{"formula": "t-ZrO2", "case": "point defect Ta_Zr", "xc": "HSE06", "remark": "this charge state isn't settled", "distance between Ta and its nearest neighbor O in the +1 charge state [Å]": 1.93, "off-center displacement of Ta (charge state +1) [Å]": 0.01, "distance between Ta and its nearest neighbor O in the 0 charge state [Å]": 2.01, "off-center displacement of Ta (charge state 0) [Å]": 0.01, "distance between Ta and its nearest neighbor O in the -2 charge state [Å]": 2.06, "off-center displacement of Ta (charge state -2) [Å]": 0.32}
{"formula": "tetragonal (P42/nmc) HfO2 with Ce on 12.5% of the cation sites, with the dopants clustered on neighbouring sites", "case": "stress-free, Hf28Ce4O64 cell", "xc": "r2SCAN+rVV10", "remark": "the tetragonal cell is distorted, and is tetragonal only on average", "mean Bader charge on Ce atoms [e]": 2.42, "mean Bader charge on Hf atoms [e]": 2.73, "mean Bader charge on O atoms [e]": -1.35}
{"formula": "amorphous InGaZnO_x (In/Ga/Zn molar ratio 4/2/3)", "case": "Zn atom (bonded to 4 O; 3.29 Å from the defect) at an O vacancy (charge 0; the missing O was bonded to 1 In and 2 Ga; nearest metals Ga at 1.5 Å, In at 1.7 Å, Ga at 2.9 Å, In at 3.0 Å and Zn at 3.2 Å)", "xc": "r2SCAN", "remark": "such values missed their lab check; a learned potential made the glass", "nuclear quadrupole coupling constant C_Q of ⁶⁷Zn [MHz]": -29.1, "quadrupolar asymmetry parameter ηQ": 0.73}
{"formula": "α-cristobalite SiO2(101) with 4.9 single silanols per nm²", "case": "reaction Hf-O-H* + SiH3(NiPr2) → Hf-O-SiH3* + HNiPr2 (next cycle's ligand exchange; following O-H* + HfCl4 → O-HfCl3* + HCl and then O-HfCl3* + H2O → O-HfCl2(OH)* + HCl and then O-HfCl2(OH)* + H2O → O-HfCl(OH)2* + HCl and then O-HfCl(OH)2* + H2O → O-Hf(OH)3* + HCl; the grafted Hf is bonded to one O and one OH of the surface), 1.63 nm² cell", "xc": "HSE06-D3(BJ)//r2SCAN+rVV10", "remark": "r2SCAN+rVV10 missed its lab check on barriers", "energy barrier measured from the adsorbed state [eV]": 0.40, "ETS − E(separated reactants) [eV]": -0.44, "reverse activation energy from the adsorbed products [eV]": 1.04, "maximum uphill energy along the full pathway through desorption, from any state to any later one [eV]": 0.75}
{"formula": "amorphous Al2O3 with a surface F coverage of 7.2 nm⁻²", "case": "etch step *AlF + HF(g) → *AlF-F + H (on 1 O) (HF splitting its H-F bond), at a site with one Al that starts bonded to F at 1.78, O at 1.80, O at 1.88, O at 1.88 and O at 1.88 Å, 1.11 nm² cell", "xc": "r2SCAN+rVV10", "remark": "not checked against measurements; a lower path may exist; a surface atom is also pulled from its site; one patch of a glass that a learned potential made; one site of one small amorphous model; the surface is metastable, as it has a lower form", "activation energy Ea with respect to the adsorbed reactant state [eV]": 0.39, "energy of the transition state with respect to the infinitely separated reactants [eV]": -0.62, "back-reaction barrier [eV]": 0.78}
{"formula": "formation of [Co(C6H4O2)(OH)(H2O)]⁻ from [Co(C6H4O2)(H2O)4] in aqueous solution with release of 2 H2O and one H⁺", "case": "ligand, in any protonation state: catecholate", "xc": "PBE0-D3(BJ)/SMD//B3LYP-D4 with no outer waters and a literature proton hydration energy", "remark": "the same calculation in ωB97M-V/SMD missed its lab check; the method's mean absolute error on like measurements is 4.1 log units", "acid dissociation constant (pKa) at 25 °C": 10.2}
{"formula": "Cu (111), bare", "case": "reaction C4H9S* + H2 → BuSH + H* at a full inhibitor layer of butanethiol (bound by BuSH → C4H9S* + ½ H2; 6.1 per nm²), 1.48 nm² slab cell, gas phase at 10 Pa", "xc": "transition-state theory on r2SCAN+rVV10", "remark": "this method missed its lab check on layers' densities and losses; a higher saddle may lie on the way", "base-10 logarithm of the reverse rate coefficient in s⁻¹ at 250 °C": 10.1, "log10 of the reactive sticking probability at 250 °C": -13.6}
{"formula": "gaseous MoH(CO)4", "case": "name: tetracarbonylhydridomolybdenum", "xc": "PBE0-D3(BJ)//ωB97X-D3(BJ)", "remark": "not checked against measurements", "vertical IP [eV]": 8.08, "adiabatic ionization energy [eV]": 7.34, "electron affinity (vertical) [eV]": 2.09, "adiabatic electron affinity [eV]": 2.94, "anion vertical electron detachment energy (VEDE) [eV]": 3.29}
{"formula": "homogeneous gas reaction SiH3N(CH3)2 + O → SiH2N(CH3)2 + OH (abstraction by O)", "xc": "PW6B95-D3(BJ)//ωB97X-D3(BJ)", "298 K reaction enthalpy [kJ/mol]": -61.8}
{"formula": "SiCH3* + H* → CH4* + Si* on Mo(110)", "xc": "harmonic transition-state theory on r2SCAN+rVV10//rev-vdW-DF2", "remark": "the same calculation in rev-vdW-DF2 missed its lab check on barriers; only an estimate, as no saddle converged", "200 °C forward rate constant per site at unit coverages, log10(k/s⁻¹)": -4.1, "300 °C forward rate constant per site at unit coverages, log10(k/s⁻¹)": -1.3, "400 °C forward rate constant per site at unit coverages, log10(k/s⁻¹)": 0.7, "log10 of the reverse reaction rate per site in s⁻¹ at unit coverages and 300 °C": 5.0}
{"formula": "Mo2C", "sg": "Pbcn, orthorhombic", "case": "neutral point defect Vac_C, C chemical potential set to that of the pure element", "xc": "RPBE on rescaled r2SCAN geometries", "remark": "not checked against measurements", "ΔEf [eV]": 0.96}
{"formula": "single Si dopant replacing a host atom 4.0 Å under the Rh(110) surface", "xc": "BEEF-vdW on rescaled rev-vdW-DF2 geometries", "remark": "the same calculation in rev-vdW-DF2 missed its lab check on pure metals", "E_sub (Si replacing Rh, solid Si and Rh as references) [eV]": -1.39, "segregation energy E_seg with respect to the same type of site at a depth of 5.2 Å (negative if this site is favoured) [eV]": -0.04}
{"formula": "oxygen-deficient monoclinic HfO2 (P21/c) with Al at a cation fraction of 12.5%, compensating vacancies at 3.12% of the oxygen positions and plane-by-plane dopant filling of contiguous cation planes normal to the polar cell's b axis", "case": "Hf28Al4O62 periodic cell, no epitaxial constraint, relaxed lattice", "xc": "r2SCAN+rVV10", "lattice parameter β of the monoclinic cell [deg]": 99.5, "volume per cation site [Å3]": 33.83}
{"formula": "Zr4Al3", "sg": "P6/mmm", "case": "Zr vacancy", "xc": "r2SCAN", "remark": "not checked against measurements; uses lower magnetic states in which it wasn't relaxed", "migration volume along c [Å3]": -1.9, "effective attempt frequency from the Vineyard formula, c direction [THz]": 2.1, "modulus of the saddle-point imaginary phonon frequency for c-axis migration [THz]": 1.5}
{"formula": "HCl/MgO(100) (0.7 molecules nm⁻² adsorbed on the clean surface)", "case": "reaction HCl(g) → HCl(surface, split or whole), surface unit cell of 1.41 nm²", "xc": "rev-vdW-DF2//r2SCAN+rVV10", "remark": "not checked against measurements", "cumulative average reaction energy up to this coverage, starting from zero [eV]": -1.15}
{"formula": "gas-phase reaction GeMe3(vinyl) → GeHMe3 + C2H2", "xc": "transition-state theory on PBE0-D3(BJ)", "remark": "not checked against measurements", "log10 of the HPL rate constant k∞ in s⁻¹ at 200 °C": -25.0, "log10 of the HPL rate constant k∞ in s⁻¹ at 300 °C": -18.3, "log10 of the HPL rate constant k∞ in s⁻¹ at 400 °C": -13.5}
{"formula": "C substituting for one Si atom in the outermost atomic layer of Si-terminated CoSi2(111)", "xc": "rev-vdW-DF2", "remark": "this method missed its lab check on pure metals; the thin clean slab is slightly more stable with its upper planes slid; reference state: a whole plane shifted sideways, so it may depend on the slab's size", "segregation energy E_seg with respect to the same type of site at a depth of 6.1 Å (negative if this site is favoured) [eV]": -0.41}
{"formula": "interstitial Ru in amorphous In2O3", "case": "cell average, taking the minimum-energy configuration from each cell", "xc": "r2SCAN", "remark": "not checked against measurements; a learned potential made the glass; charge or spin leaves the guest in some cells; an electronic state is unsure; a charge between them is left out, as it didn't stay on the guest; inside a band", "trap level Et − Ev (0/4+) [eV]": 1.28}
{"formula": "reaction of H2O with Si(OH)(OSiH3)2(NHSiH3) in water to give SiH3(OH) and Si(OH)2(OSiH3)(NHSiH3)", "case": "undissociated species, c = 1 mol/L, pure H2O as implicit solvent only", "xc": "PBE0-D3(BJ)/SMD//B3LYP-D4", "remark": "checked against only a few measurements", "ΔG of reaction (25 °C) [kJ/mol]": 5.5}
{"formula": "amorphous Si3N4 with 4.3 NH2 and 4.3 NH per nm²", "case": "tetrakis(tert-butoxo)hafnium adsorbed on a full inhibitor layer of acetylacetone (enol) (bound by Hacac + NH2* → C5H7O2* + NH3; 3.4 per nm²), 1.16 nm² cell", "xc": "rev-vdW-DF2//r2SCAN+rVV10", "remark": "not checked against measurements; crowded by its periodic images; one patch of a glass that a learned potential made; the slab has a lower form", "adsorption energy for molecular (undissociated) adsorption, negative if favorable [eV]": -0.89}
{"formula": "gaseous MoCp(CO)(NO)", "xc": "PBE0-D3(BJ)//ωB97X-V", "ΔEST (triplet minus singlet) [kJ/mol]": 17.0}
{"formula": "SiC", "sg": "P63mc", "case": "P on Si's site at the double Shockley stacking fault (6,2) on (0001), 4H polytype, Zhdanov numbers counted towards the Si face, charge +1, relative to its cubic site in the bulk on the polar fault's lower-energy side", "xc": "HSE06 on r2SCAN geometries (VASP)", "remark": "not checked against measurements; uncertain by about 0.01 eV from the potential step across the fault", "site energy E_site in cubic (ABC) stacking at a distance of 0.9 Å from the central plane of the fault in the anion-face direction [eV]": 0.098, "E_site at d = 1.6 Å from the fault center (cation-face side, cubic layer) [eV]": 0.165, "site energy E_site in cubic (ABC) stacking at a distance of 3.5 Å from the central plane of the fault in the anion-face direction [eV]": 0.032}
{"formula": "Si(111), with one H on each top Si atom", "case": "etch step (*Si)SiH2F + H2O(g) → *SiH + SiH2F(OH)(g) (H2O breaking the last Si-Si back bond), 1.15 nm² cell", "xc": "r2SCAN+rVV10", "remark": "its k-points omit Γ, so the gap may be too wide", "vacuum-referenced highest occupied eigenvalue of the slab prior to the step [eV]": -5.18, "E_LUMO (slab, before reaction, vs. vacuum) [eV]": -3.75, "E_HOMO − E_vac of the slab (after the step, any gaseous product desorbed) [eV]": -5.05}
{"formula": "elementary step SiF3* + * → SiF2* + F* on Ir(111)", "xc": "RPBE//rev-vdW-DF2", "reaction barrier measured from the adsorbed reactant [eV]": 1.69}